First-principles data

Task: estimate the MACE-MPA-0 (machine-learned potential) result for tetragonal Ta4GeSi7 in P4mm, No. 99.
Answer: minimum optical phonon frequency ω_min at the Γ point (imaginary modes negative) 97.00 cm-1

Task: estimate the DFT-PBEsol result for trigonal MgZn5Te6 in P3m1, No. 156 ((10-10) plane strained biaxially by +1.6%).
Answer: minimum optical phonon frequency ω_min at the Γ point (imaginary modes negative) 22.63 cm-1